Simulation summary

| Formula | Case | Method | Remark | ΔE(triplet → singlet) [kJ mol⁻¹] |
|---|---|---|---|---|
| gaseous Ni(acac)I | acac: acetylacetonate | ωB97M-V//ωB97X-D3(BJ) | the singlet is spin-contaminated, so the true gap may be twice this | 40.9 |